DFT results

| Crystal | Case | Functional | Remark | Rh-Rh bond length (min) [Å] | Maximum Rh–Rh bond length [Å] | Rh(surface)-Cl(adsorbate) bond distance [Å] | Rh(surface)-Mo(adsorbate) bond distance [Å] |
|---|---|---|---|---|---|---|---|
| clean Rh(111) | surface Rh atom (bonded to 9 Rh, and to Cl and Mo of the adsorbate; 0.2 Å above the adsorbate-free surface's top heavy atom; one of 2 alike) beside the adsorbed product of the step MoCl5 → MoCl4* + Cl*, coverage = 1.01/nm2 | r²SCAN+rVV10 | the product may have lower forms | 2.65 | 2.82 | 2.41 | 2.80 |